r²SCAN molecular dynamics predicts that one impact of a neutral 25 eV Ar atom on rearranged amorphous Al₂O₃ with F (straight down the normal, aimed 1.32 Å off the F atom sitting 0.7 Å above the top and 1.45 Å off the Al atom sitting 0.5 Å below the top, slab at 0 K) (remark: not checked against measurements; one trajectory, not a mean; a learned potential made the glass) has a kinetic energy retained by the reflected argon of 3.77 eV, an Ar energy retention on reflection of 15.1 %, a θ_out of reflected Ar w.r.t. the surface normal of 29 ° and an angle between the incoming and outgoing velocity vectors of the reflected argon of 151 °. r²SCAN molecular dynamics predicts that one impact of a neutral 15 eV Ar atom on clean Si₀.₅Ge₀.₅(100)-p(2×2) surface with buckled dimers (normal incidence, impact parameter 0.80 Å to a topmost Ge and 1.81 Å to a second Ge 1.5 Å below the top, T = 0 K) (remark: not checked against measurements; one trajectory, not a mean) has a kinetic energy retained by the reflected argon of 3.53 eV, an Ar energy retention on reflection of 23.5 %, a θ_out of reflected Ar w.r.t. the surface normal of 30 ° and an angle between the incoming and outgoing velocity vectors of the reflected argon of 150 °. r²SCAN molecular dynamics predicts that one impact of a neutral 35 eV Ar atom on rearranged amorphous SiO₂ with F (incident along the normal, aimed at a point 0.1 Å from the highest atom, which is F, on a line that passes 0.10 Å from F 0.8 Å above the top and 1.02 Å from Si 0.4 Å below the top, slab at 0 K) (remark: not checked against measurements; the total energy wasn't well conserved; the slab is thin for this impact; one trajectory, not a mean; a learned potential made the glass) has a kinetic energy retained by the reflected argon of 0.35 eV and an Ar energy retention on reflection of 1.0 %.